When Pd on Mg's site in MgO (space group Fm-3m) (charge +2) is calculated with hybrid DFT (HSE06), the nearest-neighbor Pd–O distance (6 O atoms) is 2.01 Å and the longitudinal force constant Φ_L(Pd–O) for the 6 O atoms nearest to Pd is 10.3 eV/Å².